BaPtH₆ (R3̄) / r²SCAN+rVV10 / average volume per atom: 11.7 Å^3/atom